Simulation summary

Within r2SCAN, KAgB2Cl8 [R-3] is found to have a principal EFG component V_zz at the B site of -0.11 ×10²¹ V/m², a B quadrupolar asymmetry parameter η_Q of 0.00, a B quadrupolar coupling constant C_Q (absolute value) of 0.108 MHz and a B NQR frequency ν_NQR (highest line) of 0.054 MHz. Within r2SCAN, VRh3 [Pmmn] is found to have a bare plasma frequency ω_pl of 4.20 eV, a root mean square (RMS) electron velocity on the Fermi surface of 3.35 ×10⁵ m/s, a ρ_0 × λ of 10.2 ×10⁻¹⁶ Ω m², a smallest principal plasma frequency of 3.71 eV, a largest principal value of ω_p of 4.63 eV and an electrical resistivity times electron mean free path (ρ·λ) for transport along the best axis of 8.86 ×10⁻¹⁶ Ω m².